Simulation summary

- bare β-Si3N4(0001), C atom (bonded to H, 2 C and Pt; one of 2 alike) of intact adsorbed Pt(MeCp)Me3, coverage 0.67 per nm²: r2SCAN on r2SCAN+rVV10 geometries (remark: the surface is metastable, as it has a lower form; partly dissociated, with a bond stretched by over 18%; at best metastable, as a reacted form is lower) Bader charge of C (ground state) -0.02 e, Bader charge of C (with the core hole, counting its charge) -1.19 e, adsorbate's gain of Bader electrons with the core hole (which overstates the charge transfer) 0.20, range of the initial-state C 1s shifts over the like atoms (highest less lowest) 0.12 eV
- α-quartz GeO2 (P3121), Mg on Ge's site, net spin 1 μB at charge -1 and 0 μB at charge -2: DD-r2SCAN mass-weighted displacement ΔQ between the charge states (-1/-2) 3.19 amu^½ Å, largest displacement of an atom between the charge states (-1/-2) 0.25 Å
- BN (F-43m), C on N's site, net spin 1 μB at charge 0 and 0 μB at charge -1: DD-r2SCAN mass-weighted displacement ΔQ between the charge states (0/-1) 0.65 amu^½ Å, largest displacement of an atom between the charge states (0/-1) 0.12 Å
- IrO2 (P42/mnm), S migration by the interstitial mechanism, at rest S takes a site of O and pushes that atom out: r²SCAN (remark: not checked against measurements) migration barrier for diffusion along [001] (without zero-point energy) 1.43 eV, migration barrier for diffusion along [001] (with zero-point energy) 1.37 eV
- amorphous indium gallium zinc oxide with an atomic ratio of In:Ga:Zn = 10:1:1, In atom (with a share of the trapped electrons; neighbours O at 2.09, 2.20, 2.31 and 2.32 Å; nearest metal In at 2.89 Å; 2.71 Å from the defect) at interstitial H (charge -1; as a hydroxyl; nearest metals Ga at 2.5 Å, In at 2.7 Å, In at 2.9 Å, In at 2.9 Å and In at 2.9 Å): r²SCAN (remark: a learned potential made the glass; metals trap two of the electrons, and in HSE06 such forms are almost never as stable as charge +1) gain of s electrons in the atom's sphere (relative to the same atom without the defect) 0.15
- Al/Ru-terminated RuAl(110) with adsorbed CH3C(CH2)CH3: rev-vdW-DF2 (remark: this method missed its lab check on binding energies) harmonic free energy of adsorption at 10 Pa (200 °C) 0.01 eV, harmonic free energy of adsorption at 10 Pa (300 °C) 0.28 eV, harmonic free energy of adsorption at 10 Pa (400 °C) 0.55 eV
- monoclinic HfO2 (P2_1/c), Ta-C pair (Ta(Hf)–C(O)), charge 0, spin 1/2, on the O site with 4 Hf at a mean 2.20 Å, about C1 symmetry, nucleus: Hf with 6 O at 2.03 to 2.25 Å and 1 C at 2.34 Å, 2.34 Å from the atom with the most spin: HSE06 (remark: hardly checked against measurements for such a metal; this charge is never the stable one; the isotropic part lacks core polarization) isotropic ¹⁷⁷Hf hyperfine coupling a 87.2 MHz, axial ¹⁷⁷Hf hyperfine coupling b (A∥ = a + 2b) 13.3 MHz
- bare W(110) slab, C atom (in C11H10Co2O5; bonded to O and Co, and to 3 W of the surface; one of 3 alike) of the adsorbed product of the step CCTBA → CO* + C11H10Co2O5* (CCTBA dissociates at its Co-C bond), surface coverage 0.88 nm⁻²: r2SCAN ΔSCF on r2SCAN+rVV10 geometries (remark: not checked against measurements; the product may have lower forms) core-level C 1s binding-energy shift (relative to C bonded to O and Co in gaseous CCTBA, a mean over 6 such atoms, after adding the adsorbate-free surface's work function) -3.53 eV, initial-state part of the C 1s shift (relative to C bonded to O and Co in gaseous CCTBA, a mean over 6 such atoms, after adding the adsorbate-free surface's work function) -0.23 eV, final-state (screening) part of the C 1s shift (relative to C bonded to O and Co in gaseous CCTBA, a mean over 6 such atoms, after adding the adsorbate-free surface's work function) -3.30 eV